Simulation summary

| formula | case | method | remark | result |
|---|---|---|---|---|
| amorphous SiO2 film surface with an areal OH density of 4.1/nm² | reaction O-H* + CoCp2 → O-Co(C5H5)* + CpH (CoCp2 = bis(cyclopentadienyl)cobalt) at a full inhibitor layer of acetic acid (bound by AcOH + OH* → C2H3O2* + H2O; 3.4 per nm²), 1.45 nm² periodic slab, gas held at 10 Pa | transition-state theory on optB88-vdW//r2SCAN+rVV10 | not checked against measurements; an unconfirmed saddle; one patch of a glass that a learned potential made; the slab has a lower form; with estimated vibrations | base-10 logarithm of the per-site net rate in s⁻¹ at 150 °C, assuming no competing reactions -8.9; base-10 logarithm of the per-site net rate in s⁻¹ at 250 °C, assuming no competing reactions -7.4; base-10 logarithm of the per-site net rate in s⁻¹ at 350 °C, assuming no competing reactions -6.4 |
| amorphous HfO2 with 6.7 OH per nm² | reaction MoCl5 → MoCl4* + Cl* at a full inhibitor layer of ethanol (bound by EtOH + OH* → C2H5O* + H2O; 5.9 per nm²), less one molecule per cell,, 1.19 nm² cell, gas at 10 Pa | transition-state theory on optB88-vdW//r2SCAN+rVV10 | not checked against measurements; in the adsorbed product the ligand only bridges to the surface; its electronic state is in doubt; one patch of a glass that a learned potential made; other bonds change too; the product can fall back, so it assumes a further step that takes 1 s; with estimated vibrations | base-10 logarithm of the per-site net rate in s⁻¹ at 250 °C, assuming no competing reactions -11.3; base-10 logarithm of the per-site net rate in s⁻¹ at 400 °C, assuming no competing reactions -9.8; base-10 logarithm of the per-site net rate in s⁻¹ at 550 °C, assuming no competing reactions -10.4 |
| amorphous Si3N4 with 4.3 NH2 and 4.3 NH per nm² | reaction N-H* + Hf(MeCp)2Me(OMe) → N-Hf(MeCp)2Me* + MeOH (Hf(MeCp)2Me(OMe) = methoxo(methyl)bis(methylcyclopentadienyl)hafnium), 1.16 nm² cell, gas at 10 Pa | transition-state theory on r2SCAN+rVV10 | this method missed its lab check on sticking probabilities; its edge-sharing tetrahedra may be unusually reactive; one patch of a glass that a learned potential made; the slab has a lower form | base-10 logarithm of the per-site net rate in s⁻¹ at 150 °C, assuming no competing reactions -4.4; base-10 logarithm of the per-site net rate in s⁻¹ at 250 °C, assuming no competing reactions -4.5; base-10 logarithm of the per-site net rate in s⁻¹ at 350 °C, assuming no competing reactions -4.6; base-10 logarithm of the per-site net rate in s⁻¹ at 450 °C, assuming no competing reactions -4.6 |
| clean Ru(0001) | reaction Ru(tmm)(CO)3 → Ru(tmm)(CO)2* + CO* (Ru(tmm)(CO)3 = tricarbonyl(trimethylenemethane)ruthenium) at a full inhibitor layer of aniline (bound by aniline → C6H6N* + ½ H2; 1.9 per nm²), 1.57 nm² periodic slab, gas held at 10 Pa | transition-state theory on rev-vdW-DF2//r2SCAN+rVV10 | not checked against measurements; the product can fall back, so it assumes a further step that takes 1 s; with estimated vibrations | base-10 logarithm of the per-site net rate in s⁻¹ at 150 °C, assuming no competing reactions 2.8; base-10 logarithm of the per-site net rate in s⁻¹ at 250 °C, assuming no competing reactions 2.2; base-10 logarithm of the per-site net rate in s⁻¹ at 350 °C, assuming no competing reactions 1.9 |
| bare TiN(100) | reaction MoF6 → MoF5* + F*, 1.16 nm² cell, gas at 10 Pa | transition-state theory on r2SCAN+rVV10 | this method missed its lab check on sticking probabilities; a structure isn't fully relaxed; the path was followed in a higher electronic state | base-10 logarithm of the per-site net rate in s⁻¹ at 150 °C, assuming no competing reactions 4.2; base-10 logarithm of the per-site net rate in s⁻¹ at 250 °C, assuming no competing reactions 4.2; base-10 logarithm of the per-site net rate in s⁻¹ at 350 °C, assuming no competing reactions 4.2; base-10 logarithm of the per-site net rate in s⁻¹ at 450 °C, assuming no competing reactions 4.1 |
| bare Cu(111) | reaction Hf(NMe2)4 → C8H23HfN4* + H* (by C-H scission; Hf(NMe2)4 = tetrakis(dimethylamido)hafnium) at a full inhibitor layer of iodoethane (bound by EtI → C2H5* + I*; 2.7 per nm²), less one molecule per cell,, 1.48 nm² cell, gas at 10 Pa | transition-state theory on rev-vdW-DF2//r2SCAN+rVV10 | not checked against measurements; an unconfirmed saddle; assumes that the H is carried off; with estimated vibrations | base-10 logarithm of the per-site net rate in s⁻¹ at 150 °C, assuming no competing reactions -4.0; base-10 logarithm of the per-site net rate in s⁻¹ at 250 °C, assuming no competing reactions -4.3; base-10 logarithm of the per-site net rate in s⁻¹ at 350 °C, assuming no competing reactions -4.5 |
| clean W(110) | reaction Hf(NEtMe)4 → C12H31HfN4* + H* (by C-H scission; Hf(NEtMe)4 = tetrakis(ethylmethylamido)hafnium) at a full inhibitor layer of pyridine (bound by pyridine → C5H4N* + ½ H2; 4.7 per nm²), 1.48 nm² periodic slab, gas held at 10 Pa | transition-state theory on optB88-vdW//r2SCAN+rVV10 | not checked against measurements; an unconfirmed saddle; assumes that the H is carried off; the inhibitors move aside, over an unknown barrier; with estimated vibrations | base-10 logarithm of the per-site net rate in s⁻¹ at 150 °C, assuming no competing reactions -21.1; base-10 logarithm of the per-site net rate in s⁻¹ at 250 °C, assuming no competing reactions -18.5; base-10 logarithm of the per-site net rate in s⁻¹ at 350 °C, assuming no competing reactions -16.7 |
| amorphous Al2O3 film surface with an areal OH density of 7.2/nm² | reaction [C2H5O]* + MoOCl4 → Cl* + [C2H5O]MoOCl3 at a full inhibitor layer of ethanol (bound by EtOH + OH* → C2H5O* + H2O; 5.4 per nm²), 1.11 nm² periodic slab, gas held at 10 Pa | transition-state theory on HSE06-D3(BJ)//r2SCAN+rVV10 | not checked against measurements; from a constrained structure, not a true saddle; one patch of a glass that a learned potential made; the slab has a lower form; with estimated vibrations | base-10 logarithm of the per-site net rate in s⁻¹ at 250 °C, assuming no competing reactions 1.1; base-10 logarithm of the per-site net rate in s⁻¹ at 400 °C, assuming no competing reactions 0.8; base-10 logarithm of the per-site net rate in s⁻¹ at 550 °C, assuming no competing reactions 0.7 |
| amorphous Ta2O5 with 4.7 OH per nm² | reaction O-H* + MoOCl4 → O-MoOCl3* + HCl, 1.27 nm² cell, gas at 10 Pa | transition-state theory on r2SCAN+rVV10 | this method missed its lab check on sticking probabilities; a lower path may exist; a proton moves first, over the path's highest saddle; includes a surface proton's move; one patch of a glass that a learned potential made; other bonds change too; the slab has a lower form | base-10 logarithm of the per-site net rate in s⁻¹ at 150 °C, assuming no competing reactions 4.2; base-10 logarithm of the per-site net rate in s⁻¹ at 250 °C, assuming no competing reactions 4.2; base-10 logarithm of the per-site net rate in s⁻¹ at 350 °C, assuming no competing reactions 4.1; base-10 logarithm of the per-site net rate in s⁻¹ at 450 °C, assuming no competing reactions 4.1 |
| amorphous TiO2 film surface with an areal OH density of 4.1/nm² | reaction O-H* + Ti(NMe2)4 → O-Ti(NMe2)3* + HNMe2 (Ti(NMe2)4 = tetrakis(dimethylamido)titanium) at a full inhibitor layer of bis(dimethylamino)dimethylsilane (bound by SiMe2(NMe2)2 + H* → SiC4H12N* + C2H7N; 2.0 per nm²), 1.46 nm² periodic slab, gas held at 10 Pa | transition-state theory on rev-vdW-DF2//r2SCAN+rVV10 | not checked against measurements; one patch of a glass that a learned potential made; with estimated vibrations | base-10 logarithm of the per-site net rate in s⁻¹ at 150 °C, assuming no competing reactions -5.1; base-10 logarithm of the per-site net rate in s⁻¹ at 250 °C, assuming no competing reactions -5.3; base-10 logarithm of the per-site net rate in s⁻¹ at 350 °C, assuming no competing reactions -5.4 |